1. amorphous InGaZnO4 (cooled at 270 K/ps), In atom (neighbours O at 2.04, 2.09, 2.10, 2.18 and 2.33 Å; nearest metal Ga at 2.98 Å; 4.19 Å from the defect) at an O vacancy (charge +1; the missing O was bonded to 2 In and 1 Ga; nearest metals Ga at 2.0 Å, In at 2.3 Å, In at 2.6 Å, Zn at 2.8 Å and In at 3.1 Å): DFT (r2SCAN) (remark: a learned potential made the glass; this form is never the stable one in HSE06) site-projected s spin magnetisation (PAW sphere) 0.005 electrons, np↑ − np↓ within the atomic PAW sphere 0.002 electrons, d-orbital spin population in the atom's PAW sphere 0.000 electrons